Simulation summary

Crystal; Symmetry; Functional; Direct absorption edge (α = 1 μm⁻¹) [eV]; Theoretical absorption onset energy minus bandgap [eV]; Direct absorption edge (α = 10 μm⁻¹) [eV]; Direct absorption coefficient at 589 nm [per μm]; Limiting efficiency of a 0.5-micrometre-thick solar cell based on the direct absorption spectrum [%]
monoclinic Rb2Tl3InCl6; C2/m; r2SCAN+rVV10 shifted to the HSE06 gap; 3.23; 0.04; 4.01; 0.00; 2.6
vesignieite BaCu3V2O8(OH)2; C2/m; r2SCAN shifted to the HSE06 gap; 3.63; 0.15; 4.23; 0.00; 0.5